DFT results

BaYInO4 [#14], evaluated at temperature T = 600 K
functional: DFT-r2SCAN
grain-interior phonon thermal conductivity parallel to a at 100 nm grain size: 1.7 W/m-K
phonon thermal conductivity in the b direction inside one 100 nm grain: 1.6 W/m-K
intragranular κ_lat along the c axis (grain size 100 nm): 1.7 W/m-K

manganese(II,III) oxide [#57], evaluated at temperature T = 300 K
functional: r2SCAN+U
ω at 50% κph accumulation: 80 cm^-1
ω at 90% κph accumulation: 338 cm^-1

BaBiVO5 [#2]
functional: DFT-r2SCAN
shortest V–O bond length: 1.68 Å
shortest Bi–O bond length: 2.09 Å
shortest Ba–O bond length: 2.69 Å

Ba3Fe2TeO9 [P63mc], at 300 K
functional: r2SCAN+U
cubic-to-harmonic force ratio in percent at classical thermal displacements: 16
% of heat-carrying phonon scattering from 4ph processes: 8
percentage contribution of tunneling to thermal conductivity: 15